DFT results

crystal & symmetry & case & theory & remark & result \\
\hline
amorphous indium gallium zinc oxide with an atomic ratio of In:Ga:Zn = 4:2:3 & - & O atom (of those within 4 Å) whose 1s level changes most at an O vacancy holding one H (charge +1) & r2SCAN ΔSCF & not checked against measurements; a learned potential made the glass; without the cell's charged background, about 0.2 eV higher per unit of positive charge; some sites include a lasting rearrangement of the glass & O 1s XPS binding-energy shift from the element's mean in the defect-free film (18-site average) 0.19 eV; O 1s core-level binding energy shift relative to the O average in the defect-free film (minimum over 18 sites) -0.36 eV; O 1s core-level binding energy shift relative to the O average in the defect-free film (maximum over 18 sites) 0.74 eV \\
amorphous In-Ga oxide (In:Ga = 1:5) & - & O atom (of a hydroxyl; neighbours Ga at 1.85 Å (which has 4 O), Ga at 1.97 Å (5 O); H at 1.019 Å; 1.02 Å from the defect) at interstitial H (charge -1; as a hydroxyl; nearest metals Ga at 2.5 Å, Ga at 2.5 Å, Ga at 2.7 Å, Ga at 3.0 Å and Ga at 3.1 Å) & r2SCAN ΔSCF & a learned potential made the glass; metals trap two of the electrons, and in HSE06 such forms are almost never as stable as charge +1; includes a lasting rearrangement of the glass; without the cell's charged background, about 0.2 eV higher per unit of positive charge & O 1s core-level shift (CLS) from the mean O binding energy in the pristine film 0.63 eV \\
silanol-terminated SiO2 (α-cristobalite, (101) face) with 4.9 single ≡Si–OH sites per nm² & - & O atom (bonded to O and Si of the surface) of adsorbed atomic O, surface coverage 0.61 nm⁻² & PBEsol ΔSCF on r2SCAN+rVV10 geometries & not checked against measurements; at best metastable, as a reacted form is lower; a bond of the surface opens; less sure, as electrons probably drifted into a level that the hole pulls down & shift in O 1s core ionisation energy relative to oxygen attached to 2 H in H2O gas -1.04 eV \\
amorphous indium gallium zinc oxide with an atomic ratio of In:Ga:Zn = 3:1:1 & - & O atom (neighbours Ga at 1.98 Å (which has 5 O), Zn at 1.99 Å (4 O), In at 2.08 Å (5 O), In at 2.20 Å (6 O)), non-defective cell, melt-quench realization 1 & r2SCAN ΔSCF & not checked against measurements; a learned potential made the glass & O 1s core-level shift (CLS) from the mean O binding energy in the pristine film -0.13 eV \\
amorphous InGaZnO4 & - & O atom (neighbours Ga at 1.88 Å (which has 5 O), Zn at 2.00 Å (5 O), In at 2.10 Å (5 O), In at 2.17 Å (5 O)), non-defective cell, melt-quench realization 1 & LAK ΔSCF on r2SCAN geometries & not checked against measurements; a learned potential made the glass & O 1s core-level shift (CLS) from the mean O binding energy in the pristine film -0.20 eV \\
amorphous indium gallium zinc oxide with an atomic ratio of In:Ga:Zn = 1:2:1 & - & O atom (of a hydroxyl; neighbours In at 2.12 Å (which has 6 O), In at 2.31 Å (6 O); H at 0.967 Å; 0.97 Å from the defect) at interstitial H (charge +1; as a hydroxyl; nearest metals In at 2.7 Å, Ga at 2.9 Å, In at 2.9 Å, Ga at 3.2 Å and Ga at 3.3 Å) & LAK ΔSCF on r2SCAN geometries & a learned potential made the glass; includes a lasting rearrangement of the glass; without the cell's charged background, about 0.2 eV higher per unit of positive charge & O 1s core-level shift (CLS) from the mean O binding energy in the pristine film 1.04 eV \\
amorphous In-Ga-Zn oxide (In:Ga:Zn = 1:3:2) & - & O atom (of a hydroxyl; neighbours Zn at 2.01 Å (which has 4 O), Ga at 2.03 Å (4 O); H at 0.984 Å; 0.98 Å from the defect) at interstitial H (charge -1; as a hydroxyl; nearest metals Zn at 2.6 Å, Ga at 2.6 Å, Ga at 2.7 Å, In at 3.3 Å and In at 3.3 Å) & HSE06 ΔSCF on r2SCAN geometries & a learned potential made the glass; metals trap two of the electrons, and in HSE06 such forms are almost never as stable as charge +1; without the cell's charged background, about 0.2 eV higher per unit of positive charge & O 1s core-level shift (CLS) from the mean O binding energy in the pristine film 0.92 eV \\
amorphous Al2O3 with 7.2 OH per nm² & - & O atom (bonded to H and C, and to Al of the surface) of intact adsorbed EtOH, coverage 0.90 per nm² & HSE06 ΔSCF on r2SCAN+rVV10 geometries & not checked against measurements; one small patch, and a learned potential made the glass; the surface is metastable, as it has a lower form & core-level O 1s binding-energy shift (relative to O bonded to H and C in gaseous EtOH) 0.97 eV \\
amorphous In-Zn oxide (In:Zn = 2:1) & - & O atom (neighbours In at 2.05 Å (which has 4 O), In at 2.07 Å (4 O), In at 2.14 Å (6 O); 2.45 Å from the defect) at an O vacancy holding one H (charge +1; as H on metal; the missing O was bonded to 2 In and 2 Zn; nearest metals In at 2.1 Å, Zn at 2.2 Å, Zn at 2.6 Å, In at 2.6 Å and Zn at 3.3 Å) & LAK ΔSCF on r2SCAN geometries & not checked against measurements; a learned potential made the glass; without the cell's charged background, about 0.2 eV higher per unit of positive charge & O 1s core-level shift (CLS) from the mean O binding energy in the pristine film 0.33 eV \\
TiN(001)–monoclinic HfO2(010)–TiN(001) sandwich structure & - & O atom (bonded to 2 Hf at 1.96 to 2.00 Å and 1 Ti at 2.05 Å; 2.9 Å from the defect's centre; 2.0 Å into the monoclinic HfO2(010) from the electrode's outer plane) at O on N's site (in the electrode's outer plane) in a stack & LAK ΔSCF on r2SCAN geometries & atoms' shifts narrowly missed their lab check; one small model of the interface; the stack has a lower, rebuilt form; the shift's zero is unsure by a few tenths of an eV & O 1s core-level shift relative to the mean binding energy 3 to 5.5 Å from the metal in defect-free monoclinic HfO2(010) -0.24 eV \\
Si4O5N2/Si(001) stack & - & O atom (bonded to 2 Si at 1.64 Å with an angle of 154°; 2.6 Å from the defect's centre; 3.5 Å into the amorphous Si4O5N2 from the interface) at an O vacancy (charge 0; 4.8 Å into the amorphous Si4O5N2 from the interface) in a stack & PBEsol ΔSCF on HSE06 geometries & atoms' shifts narrowly missed their lab check; one small model of the interface & EB − ⟨EB⟩ for O 1s (average taken inside the amorphous Si4O5N2 without the defect) -0.25 eV; initial-state part of ΔEB(O 1s) w.r.t. the mean EB of interior sites in amorphous Si4O5N2 with the defect absent 0.04 eV; final-state contribution to the O 1s core-level shift relative to the mean line inside defect-free amorphous Si4O5N2 -0.29 eV \\
amorphous SiO2 on amorphous InGaZnO4 & - & O atom (bonded to 1 Si at 1.62 Å and 1 In at 2.09 Å with an angle of 125°; 0.8 Å into the amorphous InGaZnO4 from the interface) in a stack & r2SCAN ΔSCF on HSE06 geometries & atoms' shifts narrowly missed their lab check; one small model of the interface & O 1s binding energy shift relative to the average inside the amorphous InGaZnO4 0.42 eV \\
amorphous Ga-Zn mixed oxide with a molar Ga-to-Zn ratio of 1:2 & - & O atom (neighbours Ga at 1.86 Å (which has 4 O), Zn at 2.01 Å (3 O), Zn at 2.05 Å (4 O), Zn at 2.15 Å (4 O); 2.57 Å from the defect) at an O vacancy holding one H (charge -1; as H on metal; the missing O was bonded to 1 Ga and 3 Zn; nearest metals Zn at 1.5 Å, Zn at 1.6 Å, Zn at 1.8 Å, Zn at 2.0 Å and Zn at 3.3 Å) & LAK ΔSCF on r2SCAN geometries & not checked against measurements; a learned potential made the glass; metals trap two of the electrons, and in HSE06 such forms are almost never as stable as charge +1; without the cell's charged background, about 0.2 eV higher per unit of positive charge & O 1s core-level shift (CLS) from the mean O binding energy in the pristine film 0.14 eV \\
silicon (100) surface (2×1) whose dimers each carry one hydrogen atom and one OH group, with all the groups on the same side of the row & - & O atom (in ClMoO2; bonded to Mo; one of 2 alike) of the adsorbed product of the step O-H* + MoO2Cl2 → O-MoO2Cl* + HCl, surface coverage 0.85 nm⁻² & HSE06 ΔSCF on r2SCAN+rVV10 geometries & not checked against measurements; the product may have lower forms; less sure, as electrons probably drifted into a level that the hole pulls down & O 1s CLS vs. Mo-bonded O in gas-phase MoO2Cl2 -2.99 eV \\
bixbyite In2O3 & - & Mg substituting for In adjacent to F substituting for O, charge 0, on the In site with 6 O at 2.18 Å, atom: O with 1 Mg at 2.06 Å and 3 In at 2.11 to 2.21 Å, 2.1 Å from the defect & r2SCAN ΔSCF & such values missed their lab check & EB(O 1s) − EB(O 1s, perfect crystal) -0.34 eV; initial-state O 1s binding-energy shift with respect to the pristine crystal -0.49 eV; screening contribution to the O 1s binding-energy shift with respect to the pristine crystal 0.15 eV \\
rutile SnO2 & No. 136 & Ca substituting for Sn, charge -2, atom: O with 2 Sn at 1.97 to 1.99 Å and 1 Ca at 2.25 Å, 2.2 Å from the defect & r2SCAN ΔSCF & such values missed their lab check & EB(O 1s) − EB(O 1s, perfect crystal) -1.62 eV; initial-state O 1s binding-energy shift with respect to the pristine crystal -1.79 eV; screening contribution to the O 1s binding-energy shift with respect to the pristine crystal 0.17 eV \\
bare (001) surface of C54-TiSi2 & - & O atom (bonded to H and C, and to Ti of the surface) of intact adsorbed acetic acid, surface coverage 0.64 nm⁻² & PBEsol ΔSCF on r2SCAN+rVV10 geometries & not checked against measurements; the thin slab distorts; the surface is metastable, as it has a lower form & O 1s CLS with the bare substrate's work function added, vs. gaseous AcOH (O site bonded to H and C) -2.42 eV \\
monoclinic HfO2(001) between TaN(001) electrodes & - & O atom (bonded to 3 Hf at 1.96 to 2.22 Å; 3.6 Å into the monoclinic HfO2(001) from the electrode's outer plane) in a stack & LAK ΔSCF on r2SCAN geometries & atoms' shifts narrowly missed their lab check; one small model of the interface; the stack has a lower, rebuilt form; the shift's zero is unsure by a few tenths of an eV & O 1s binding energy shift relative to the average in monoclinic HfO2(001) at 3 to 5.5 Å from the metal 0.33 eV \\
amorphous indium gallium zinc oxide with an atomic ratio of In:Ga:Zn = 2:1:2 & - & O atom (neighbours Zn at 1.99 Å (which has 3 O), Zn at 2.00 Å (4 O), Zn at 2.01 Å (5 O), In at 2.27 Å (5 O); 2.97 Å from the defect) at an O vacancy holding one H (charge -1; as H on metal; the missing O was bonded to 1 In, 1 Ga and 1 Zn; nearest metals Ga at 1.9 Å, Zn at 1.9 Å, In at 2.2 Å, In at 3.5 Å and Ga at 3.5 Å) & HSE06 ΔSCF on r2SCAN geometries & not checked against measurements; a learned potential made the glass; it may ionize in a larger cell; metals trap two of the electrons, and in HSE06 such forms are almost never as stable as charge +1; without the cell's charged background, about 0.2 eV higher per unit of positive charge & O 1s core-level shift (CLS) from the mean O binding energy in the pristine film -0.16 eV \\
a-HfO2 and a-SiO2 between two TiN(001) electrodes (+1.7 O/nm²) & - & O atom (bonded to 2 Hf at 1.91 to 1.97 Å with an angle of 135°; 4.7 Å into the amorphous HfO2 from the electrode's outer plane) in a stack & LAK ΔSCF on r2SCAN geometries & atoms' shifts narrowly missed their lab check; one small model of the interface; the shift's zero is unsure by a few tenths of an eV & core-level shift (CLS) of O 1s from its mean binding energy in amorphous HfO2 between 3 and 5.5 Å from the metal -0.41 eV \\
nitrided GeO2 on Ge(001) & - & O atom (bonded to 2 Ge at 1.75 to 1.76 Å with an angle of 131°; 5.4 Å into the amorphous GeO2 from the interface) in a stack & HSE06 ΔSCF & atoms' shifts narrowly missed their lab check; one small model of the interface & O 1s binding energy shift relative to the average inside the amorphous GeO2 0.24 eV \\
amorphous indium gallium zinc oxide with an atomic ratio of In:Ga:Zn = 2:2:1 & - & O atom (of a hydroxyl; neighbours In at 2.17 Å (which has 6 O), In at 2.24 Å (6 O), In at 2.28 Å (6 O); H at 0.988 Å; 0.99 Å from the defect) at interstitial H (charge +1; as a hydroxyl; nearest metals In at 2.3 Å, Ga at 2.6 Å, In at 2.6 Å, In at 2.7 Å and Ga at 2.9 Å) & r2SCAN ΔSCF & a learned potential made the glass; without the cell's charged background, about 0.2 eV higher per unit of positive charge & O 1s core-level shift (CLS) from the mean O binding energy in the pristine film 1.21 eV \\
monoclinic ZrO2 & No. 14 & As substituting for Zr, charge -1, atom: O with 3 Zr at 2.09 to 2.15 Å and 1 As at 2.64 Å, 2.6 Å from the defect & PBEsol ΔSCF on r2SCAN geometries & such values missed their lab check & O 1s binding energy shift with respect to the corresponding site in the pristine bulk -0.72 eV; O 1s core-level shift with respect to the site-averaged pristine bulk value -0.50 eV \\
amorphous indium gallium zinc oxide with an atomic ratio of In:Ga:Zn = 3:1:2 & - & O atom (neighbours Zn at 1.95 Å (which has 4 O), Zn at 2.07 Å (4 O), In at 2.18 Å (5 O), In at 2.22 Å (5 O)), non-defective cell, melt-quench realization 6 & HSE06 ΔSCF on r2SCAN geometries & not checked against measurements; a learned potential made the glass & O 1s core-level shift (CLS) from the mean O binding energy in the pristine film 0.25 eV \\
amorphous Ga-Zn mixed oxide with a molar Ga-to-Zn ratio of 1:1 & - & O atom (neighbours Ga at 1.89 Å (which has 4 O), Ga at 1.90 Å (5 O), Ga at 1.99 Å (4 O); 3.97 Å from the defect) at an O vacancy holding one H (charge +1; as H on metal; the missing O was bonded to 2 Ga and 1 Zn; nearest metals Zn at 1.9 Å, Ga at 2.1 Å, Ga at 2.2 Å, Ga at 3.2 Å and Zn at 3.2 Å) & LAK ΔSCF on r2SCAN geometries & not checked against measurements; a learned potential made the glass; without the cell's charged background, about 0.2 eV higher per unit of positive charge & O 1s core-level shift (CLS) from the mean O binding energy in the pristine film 0.31 eV \\
(2×2)-O_fcc/Ir(111) at θ_O = 0.25 & - & O atom (bonded to C, and to Ir of the surface) of intact adsorbed acetic acid, surface coverage 0.98 nm⁻² & PBEsol ΔSCF on r2SCAN+rVV10 geometries & not checked against measurements; at best metastable, as a reacted form is lower & O 1s XPS chemical shift referenced to O bonded to C in the free AcOH molecule after addition of the adsorbate-free surface's work function -0.46 eV \\
bare Cu(111) & - & O atom (bonded to H and C) of intact adsorbed tBuCOOH, coverage 1.14 per nm² & PBEsol ΔSCF on r2SCAN+rVV10 geometries & not checked against measurements & core-level O 1s binding-energy shift (relative to O bonded to H and C in gaseous tBuCOOH, after adding the adsorbate-free surface's work function) -1.49 eV \\
HfO2 (amorphous) contacted on both sides by Ti3AlC(001) & - & O atom (bonded to 1 Al at 1.85 Å and 2 Hf at 2.03 to 2.73 Å; 2.0 Å into the amorphous HfO2 from the electrode's outer plane) in a stack & r2SCAN ΔSCF & atoms' shifts narrowly missed their lab check; one small model of the interface; the stack's own moments are left out; the shift's zero is unsure by a few tenths of an eV & core-level shift (CLS) of O 1s from its mean binding energy in amorphous HfO2 between 3 and 5.5 Å from the metal -1.21 eV \\
a-HfO2 on a-InGa3Zn2O8 & - & O atom (bonded to 2 Ga at 1.87 to 1.96 Å and 1 In at 2.24 Å; 2.7 Å from the defect's centre; 2.5 Å into the amorphous InGa3Zn2O8 from the interface) at an O vacancy (charge 0; 2.5 Å into the amorphous InGa3Zn2O8 from the interface) in a stack & HSE06 ΔSCF & atoms' shifts narrowly missed their lab check; one small model of the interface & EB − ⟨EB⟩ for O 1s (average taken inside the amorphous InGa3Zn2O8 without the defect) -0.41 eV \\
clean Pd(111) surface & - & O atom (in ClMoO2; bonded to Mo, and to Pd of the surface) of the adsorbed product of the step MoO2Cl2 → MoO2Cl* + Cl*, surface coverage 0.95 nm⁻² & PBEsol ΔSCF on r2SCAN+rVV10 geometries & not checked against measurements; the product may have lower forms & O 1s XPS chemical shift referenced to O bonded to Mo in the free MoO2Cl2 molecule after addition of the adsorbate-free surface's work function -3.18 eV \\
HfSiO4 & I41/amd & Ge on Hf's site, charge 0, atom: O with 1 Si at 1.66 Å, 1 Ge at 1.92 Å and 1 Hf at 2.35 Å, 1.9 Å from the defect & PBEsol ΔSCF on r2SCAN geometries & such values missed their lab check & EB(O 1s) − EB(O 1s, perfect crystal) 0.38 eV \\
monoclinic HfO2 & No. 14 & La substituting for Hf, charge -1, atom: O with 2 Hf at 1.97 to 2.07 Å and 1 La at 2.26 Å, 2.3 Å from the defect & PBEsol ΔSCF on r2SCAN geometries & such values missed their lab check & O 1s binding energy shift with respect to the corresponding site in the pristine bulk -0.58 eV; O 1s core-level shift with respect to the site-averaged pristine bulk value -0.82 eV \\